Computed values

| crystal | case | functional | remark | result |
|---|---|---|---|---|
| otherwise hydrogen-covered silicon (001)-(2×1) surface | reaction Cl* + H* → HCl(g) (recombinative desorption) at the two atoms of one dimer (Si-Cl and Si-H), surface cell area 2.36 nm² | RPBE//r2SCAN+rVV10 | r2SCAN+rVV10 missed its lab check on barriers; no saddle was found | energy barrier 2.50 eV |
| amorphous SiO2 with 4.1 OH groups per square nanometer | reaction O-H* + O-Hf(OH)3* → (O)2Hf(OH)2* + H2O (condensation; following O-H* + HfCl4 → O-HfCl3* + HCl and then O-HfCl3* + H2O → O-HfCl2(OH)* + HCl and then O-HfCl2(OH)* + H2O → O-HfCl(OH)2* + HCl and then O-HfCl(OH)2* + H2O → O-Hf(OH)3* + HCl; the grafted Hf is bonded to one O and one OH of the surface), surface cell area 1.45 nm² | r2SCAN+rVV10 | not checked against measurements; may be largely strain; one patch of a glass that a learned potential made | energy barrier 0.40 eV; reverse reaction barrier relative to the adsorbed product state 0.46 eV; overall energy barrier including desorption (largest rise from any state to a later one) 0.57 eV |